Computed values

Within HSE, Hg1 O6 Ra2 Se1 in Fm-3m (remark: doubtful) is found to have a calculated band gap of 0.23 eV.
Within HSE, N1 Sc1 Sn1 Ti1 in P63mc is found to have a calculated band gap of 0.00 eV.
Hf1 In2 Y2 in Immm was studied in r²SCAN, where its calculated band gap equals 0.00 eV.
Pb5SSe3Te in I4mm (-2.25% uniaxial strain along [001]) was studied in HSE, where its calculated band gap equals 0.67 eV.
Cu4Zn2Sn2Se7S in P1 (at 4.5 GPa) was studied in LDA, where its calculated band gap equals 0.00 eV.
PrOF in P4/nmm was studied in r²SCAN, where its calculated band gap equals 0.70 eV.
In2GaAsSb2 in Imm2 was studied in r2SCAN0, where its calculated band gap equals 0.77 eV.
P1 Pt1 Sc1 in P-6m2 was studied in r2SCAN+SOC, where its calculated band gap equals 0.00 eV.
Within SCAN+rVV10, As1 In3 Te4 Zn1 in P1 is found to have a calculated band gap of 0.96 eV.
Within r²SCAN, W2Ti2S7Se in P3m1 is found to have a calculated band gap of 0.00 eV.
Within BEEF-vdW, Mo1 O5 V1 in P4/n (remark: doubtful: it relaxed to a cell whose proportions differ from the given one's by over 8%) is found to have a calculated band gap of 0.12 eV. Experimentally, it has an optical gap of 0.9 eV (direct allowed plot, lower of two edges, photoacoustic spectroscopy).
As1 Co1 O4 in C2/m (+1.2% biaxial strain in the (100) plane) was studied in rVV10, where its calculated band gap equals 1.03 eV.